Calculated properties

At the transition-state theory on HSE06-D3(BJ)//r²SCAN+rVV10 level, the ligand transfer F* + SiBr(CH3)3 → Br* + SiF(CH3)3, which hands Br to a top Zn atom (originally bonded to 4 F and 1 O) on fluorinated wurtzite ZnO (10-10) surface with an F coverage of 11.9 nm⁻² (lateral cell area of 1.34 nm²) (remark: r2SCAN+rVV10 missed its lab check on barriers; the barrier may be largely the molecule's release from another site; the surface is metastable, as it has a lower form) shows a log10 of the surface reaction rate constant in s⁻¹ at 150 °C, from the adsorbed state of 4.3, a log10 of the surface reaction rate constant in s⁻¹ at 250 °C, from the adsorbed state of 5.9 and a log10 of the surface reaction rate constant in s⁻¹ at 350 °C, from the adsorbed state of 6.9.
At the LAK on r²SCAN geometries level, a Ga atom (with a share of the trapped electrons; neighbours O at 1.94, 1.98, 2.04 and 2.10 Å; nearest metal Ga at 2.55 Å; 1.72 Å from the defect) at an O vacancy (charge 0; the missing O was bonded to 3 Ga; nearest metals Ga at 1.4 Å, Ga at 1.7 Å, Ga at 2.8 Å, Ga at 3.1 Å and Ga at 3.3 Å) in amorphous In-Ga mixed oxide with a molar In-to-Ga ratio of 1:5 (remark: such values missed their lab check; a learned potential made the glass; includes a lasting rearrangement of the glass) shows a ⁷¹Ga QCC (C_Q) of 33.7 MHz and an electric field gradient asymmetry parameter of 0.04.
At the rev-vdW-DF2 level, an adlayer of MoCp on Si-terminated Mo5Si3(110) (simulation cell of 1.01 nm² in the surface plane) (remark: at best metastable in rev-vdW-DF2; a forced packing, past saturation; the program warned about an electronic state) shows a WF at 6.0 per nm² of 3.93 eV and a Bader net charge per adsorbed species (mean) at 6.0/nm² of -0.03 e.
At the rev-vdW-DF2 level, a bilayer of GaSe-type Ga2SSe (S-Ga-Ga-Se from the bottom) on GaSe in AbbA BccB stacking (stacking sequence read from the bottom up, capital letters denote anions, lattice-matched by strain) (remark: not checked against measurements) shows a calculated band gap of 1.39 eV.
At the RPBE on r²SCAN geometries level, Co on the Ti site (Co_Ti) in orthorhombic Si1 Ti1 (Pnma, no. 62) (remark: not checked against measurements) shows a dissolution energy of Co with elemental bulk Co and Ti as reference states of 2.23 eV.
According to r2SCAN, O_i near the amorphous SiO2/amorphous InGaZnO4 interface, model 2 (6.3 Å into the amorphous InGaZnO4 from interface 2, bonded to 1 Ga + 1 In + 1 Zn at charge +2, bonded to 1 Ga + 1 In + 1 Zn at charge -2, Fermi level at the VBM of amorphous InGaZnO4, against O2 molecules) (remark: one site in one model; the defect moves or rebonds away from this site; not converged with the cell's size; its depth differs with its charge; not checked against measurements) has an E^f (q = -2) of 2.62 eV.
According to r²SCAN ΔSCF on r²SCAN+rVV10 geometries, a surface Mo atom (bonded to 10 Mo, and to N and Si of the adsorbate; 0.2 Å above the adsorbate-free surface's top heavy atom; one of 2 alike) beside reacted SiH2(NHtBu)2 (split into C8H21N2Si (on Mo) and H (on Mo)) on uncovered (110) face of molybdenum (coverage = 0.65/nm2) (remark: its lab check passed, but had no case like this; other products may be lower) has a BE(Mo 3d5/2) relative to the Fermi edge with single-line experimental calibration of 227.85 eV, a Mo 3d5/2 CLS relative to the substrate component of -0.05 eV, a Mo 3d5/2 BE shift from the substrate line (initial-state part only) of 0.12 eV and a final-state (screening) contribution to the Mo 3d5/2 binding energy shift from the substrate line of -0.17 eV.
According to HSE06+D3(BJ), S_O near the amorphous HfO2/WS2 monolayer heterointerface (site in the amorphous HfO2 film, 3.0 Å off interface 1, CN = 3 (Hf)) (remark: one site in one model; this method missed its lab check) has an isotropic hyperfine coupling constant A_iso of the 33S nucleus with the most spin density, charge state +3 of 48.7 MHz.
According to one-shot HSE06 on r²SCAN+rVV10 orbitals and geometries, a free-standing (010) slab of polar orthorhombic (Pca21) HfO2 with 6 cation layers (polar axis along c, 2×1 cell, no passivation, 2 Hf replaced by Al with 1 vacant O site(s) per 53 Å² cell, dopants in the middle layers) (remark: not checked against measurements; the doped film is only metastable) has a solution energy E_sol with respect to α-alumina and monoclinic HfO2 of 0.594 eV per Al.
At the r²SCAN on HSE06 geometries level, the W–Al complex (W_Hf–Al_Hf) in Hf1 O4 Zr1 (Pc, no. 7) (polar orthorhombic phase, Hf and Zr in alternate (001) planes, charge -1, spin 1, about C1 symmetry, nucleus: O with 1 W at 1.98 Å and 2 Zr at 2.03 to 2.12 Å, 1.98 Å from the atom with the most spin) (remark: in a test radical the isotropic part was over 25% off the all-electron value) shows a Fermi contact hyperfine coupling a_iso of ¹⁷O of -2.00 MHz and an anisotropic ¹⁷O hyperfine coupling constant b (A∥ = a + 2b) of -2.57 MHz.
According to r²SCAN+rVV10 on r²SCAN geometries, the recoil ejection of H2O from the surface of hydroxylated α-cristobalite SiO2(101) (4.9 OH/nm², as single silanols) with 1.2 HCl/nm² added (whole H2O group kicked along the outward surface normal, 1 O–Si bond to the surface, group's O atom 1.40 Å below the topmost atom, 1.63 nm² cell, 0 K) (remark: not checked against measurements) has an energy required to fully detach neutral H2O without re-optimisation of either fragment of 6.33 eV.
At the transition-state theory with Eckart tunneling on ωB97M-V//ωB97X-D3(BJ) level, the oxidative addition RhH(PF3)3(g) + H2O(g) → RhH2(OH)(PF3)3(g) (remark: this method missed its lab check on rates; may be far slower at low pressure) shows a log10 of the high-pressure-limit rate constant (cm³ molecule⁻¹ s⁻¹) at 100 °C of -32.5, a log10 of the high-pressure-limit rate constant (cm³ molecule⁻¹ s⁻¹) at 200 °C of -28.6, a log10 of the high-pressure-limit rate constant (cm³ molecule⁻¹ s⁻¹) at 300 °C of -26.0 and a log10 of the high-pressure-limit rate constant (cm³ molecule⁻¹ s⁻¹) at 400 °C of -24.1.
At the HSE06 level, the Si–Be complex (Si_Al–Be_Al) in 2H-AlN (charge +1, spin 1/2, about Cs symmetry, nucleus: Al with 4 N at 1.87 to 1.90 Å, 1.89 Å from the atom with the most spin, mean of 2 alike) (remark: the isotropic part lacks core polarization) shows a smallest-magnitude principal component of A(²⁷Al) of -25.3 MHz, an aluminum-27 A-tensor principal value ranked second by magnitude of -28.0 MHz and a principal ²⁷Al hyperfine coupling of largest magnitude of -28.7 MHz.
According to RPBE//rev-vdW-DF2, the reaction Ru(dmbd)(CO)3* → Ru(dmbd)(CO)2* + CO* on Ru(0001) precovered with 3.8 CO per nm² (1.59 nm² cell, dmbd: 2,3-dimethylbutadiene) (remark: the top lies below the separated reactants or products) has an E_TS relative to the gas-phase reactant of -0.42 eV.
According to HSE06 on r²SCAN geometries, an O atom (bonded to 2 In and 1 Ga; 3.69 Å from the defect) at an O vacancy (charge +2; the missing O was bonded to 2 In and 1 Ga; nearest metals Ga at 2.1 Å, In at 2.4 Å, In at 2.4 Å, Zn at 2.9 Å and In at 3.5 Å) in amorphous phase of In-Ga-Zn-O with 10:1:1 cation stoichiometry (remark: such values missed their lab check; a learned potential made the glass) has a nuclear quadrupole coupling constant C_Q of ¹⁷O of 6.08 MHz.
According to harmonic transition-state theory on optB88-vdW//rev-vdW-DF2, the decomposition of surface-bound RhCl(PF3)2 to surface-bound Rh(PF3)2 and Cl on Rh(111) with 10.2 coadsorbed O atoms per nm² (simulation cell of 1.57 nm² in the surface plane) (remark: the same calculation in rev-vdW-DF2 missed its lab check on clean surfaces' barriers; the barrier may be too high, as the path starts above the reactants' lowest state; may be too fast, as any rise to the separated fragments isn't counted) has a log10 k_fwd (s⁻¹) at 200 °C of 4.4, a log10 k_fwd (s⁻¹) at 300 °C of 5.9, a log10 k_fwd (s⁻¹) at 400 °C of 7.0 and a decadic logarithm of the reactive sticking coefficient at 300 °C in the absence of blocking by the layer of 0.0.
According to optB86b-vdW on r²SCAN geometries, Rh diffusing by the vacancy mechanism in trigonal N1 Nb2 (P-31m, no. 162) (substitutional on the Nb site, paired with V_Nb) (remark: not checked against measurements; activation energies built on it missed their lab check) has an in-plane migration barrier, (001) plane of 2.94 eV, an upper bound on the migration barrier for three-dimensional diffusion of 3.14 eV and a highest saddle-point energy for solute jumps, relative to the most stable solute–vacancy pair of 1.94 eV.
At the r2SCAN level, the P–P complex (P_Si–P_Si) in tetragonal O4 Si1 Zr1 (I41/amd, no. 141) (charge 0, Cs symmetry, atom: the defect's P with the shorter distance to its nearest O, with 4 O as neighbours) (remark: the structure may be metastable in r2SCAN) shows a highest single-atom vibrational wavenumber with all other atoms frozen of 798 cm⁻¹, an Einstein wavenumber along the intermediate principal axis (all other atoms fixed) of 719 cm⁻¹ and an Einstein-oscillator wavenumber ν̃_E for one atom vibrating along its axis of smallest force constant in an otherwise rigid lattice of 688 cm⁻¹.
At the r²SCAN on r²SCAN+rVV10 geometries level, a surface Si atom (bonded to H and 3 Si; 1.5 Å below the adsorbate-free surface's top heavy atom) beside reacted SiH3(NiPr2) (split into C6H16FNSi (with F from the slab, with no bond to the surface) and H (on Si)) on 2×1-reconstructed Si(100) slab with both atoms of every dimer singly F-terminated (coverage = 0.85/nm2) (remark: other products may be lower; less sure, as electrons probably drifted into a level that the hole pulls down) shows a Bader charge on core-ionised Si, counting the hole's positive charge of -0.70 e.
According to r²SCAN+rVV10, H2 on the clean Ti-terminated TiN(111) surface (coverage 1.08 per nm², reacted: split into 2 × H (on Ti), 1 H-H bond opened) (remark: this method missed its lab check; the slab's magnetism is unchecked; the slab's magnetism is probably much exaggerated; other products may be lower) has a reactive adsorption energy relative to the gas-phase molecule (negative = exothermic) of -2.75 eV.
At the transition-state theory on ωB97M-V//r²SCAN+rVV10 level, the reaction WF6 → WF5* + F* (dissociative adsorption) on bare monoclinic WO3(001) (1.08 nm² cell) (remark: r2SCAN+rVV10 missed its lab check on barriers) shows a log10 of the surface reaction rate constant in s⁻¹, starting from the adsorbed state, at 300 °C of 6.5 and a log10 of the surface reaction rate constant in s⁻¹, starting from the adsorbed state, at 400 °C of 7.1.
At the PBE0-D3(BJ)/SMD//B3LYP-D4 with no outer waters and a literature proton hydration energy level, the [WO2F(OH)2(H2O)]⁻/[WOF(OH)4]²⁻ redox couple in water (remark: the same calculation in ωB97M-V/SMD missed its lab check; the method's mean absolute error on like measurements is 0.38 V) shows a standard reduction potential vs. SHE of -1.44 V.
At the HSE06 level, interstitial carbon near the 4H-SiC(0001)/Al2O3 interface (2.8 Å into the amorphous Al2O3 from interface 1, the Si face, (0001), of 4H-SiC against Al2O3, bonded to 1 Al + 2 O at charge +2, bonded to 2 Al + 1 H + 1 O at charge -2) (remark: one site in one model; this method missed its lab check) shows a C-13 Fermi-contact coupling constant of the atom with the highest spin density, charge state +1 of 122.8 MHz.
According to HSE06 ΔSCF on r²SCAN geometries, Si on Ga's site next to Zn on Ga's site in beta-Ga2O3 (C2/m) (charge 0, on the Ga site with 4 O at 1.84 to 1.87 Å, atom: O with 1 Si at 1.62 Å, 1 Ga at 1.97 Å and 1 Zn at 1.99 Å, 1.6 Å from the defect) (remark: such values missed their lab check) has an O 1s XPS chemical shift vs. the equivalent site in the defect-free crystal of 0.21 eV and an O 1s core-level shift with respect to the site-averaged pristine bulk value of 0.34 eV.
According to r2SCAN, the 24 In atoms in amorphous In-Ga mixed oxide with a molar In-to-Ga ratio of 1:2 (defect-free, melt-quenched sample 5) (remark: not checked against measurements; a learned potential made the glass) has a mean initial-state In 1s BE shift of the 15 atoms with 5 O nearest neighbors (vs. the overall In mean) of 0.05 eV and a mean initial-state In 1s BE shift of the 9 atoms with 6 O nearest neighbors (vs. the overall In mean) of -0.08 eV.
According to r2SCAN, Hf on Si's site near the interface of monoclinic HfO2(001) on amorphous SiO2 (site in the amorphous SiO2 film, 1.6 Å off interface 2, CN = 4 (O)) (remark: one site in one model; shallow levels aren't counted) has a stable charge across the gap of monoclinic HfO2 of 0.00 e.
According to G0W0@ωB97X-D3(BJ)//ωB97X-D3(BJ), gaseous Y(SiH3)Cl2 (name: dichloro(silyl)yttrium) (remark: not checked against measurements) has a binding energy of occupied level 7 counted down from the HOMO, degenerate levels counted once of 13.0 eV, a binding energy of occupied level 8 counted down from the HOMO, degenerate levels counted once of 17.1 eV, a binding energy of occupied level 9 counted down from the HOMO, degenerate levels counted once of 24.2 eV and a binding energy of occupied level 10 counted down from the HOMO, degenerate levels counted once of 34.2 eV.
At the r2SCAN level, Be on Ga's site next to interstitial F in wurtzite GaN (P63mc) (charge 0, C1 symmetry, local vibrational mode: the 4th highest of 5, in a phonon gap) (remark: its lab check passed, but had no case like this) shows a wave number within the harmonic approximation of 460 cm⁻¹.
According to DD-r²SCAN, the N–C complex (N_O–C_O) in polar orthorhombic HfO2 (Pca21, no. 29) (most stable geometry for each charge state) (remark: its two charges lie on unlike sites or axes; not checked against measurements) has a charge-state transition level (3+/+) referenced to the VBM of 3.27 eV, a linear pressure coefficient of ε(+3/+1) − E_VBM of -6 meV/GPa and a pressure coefficient of the (+3/+1) transition level relative to the conduction band, as depth below the CBM of 18 meV/GPa.
According to r2SCAN, Pd on Li's site in ferroelectric LiTaO3 (R3c) (remark: the spin is unsure) has a local magnetic moment on the Pd atom in charge state +1, within its PAW sphere of 1.33 Bohr magnetons and a local magnetic moment on the Pd atom in charge state 0, within its PAW sphere of 0.78 Bohr magnetons.
At the DD-PBE0 on HSE06 geometries level, Zn on La's site in hexagonal La2O3 (P-3m1) (charge +2, spin 3/2, about C3v symmetry, nucleus: La with 7 O at 2.35 to 2.80 Å, 2.77 Å from the atom with the most spin, mean of 6 alike) (remark: a lower, rearranged state exists; the ground state is unsure) shows a N↑ − N↓ in the atom's Voronoi cell of -0.005 electrons.
According to r²SCAN+rVV10, the clean GaAs(110) surface after uptake of 17.7 H atoms/nm² (lateral cell area of 1.35 nm²) (remark: a rebuilt layer, which a real surface needn't reach; from a provisional projection) has an initial mean ICOHP of intact As–Ga backbonds, surface As later bonded to 1 added H of -5.08 eV and an ICOHP_avg,after of retained As–Ga back bonds for surface As coordinated by 1 added H of -5.00 eV.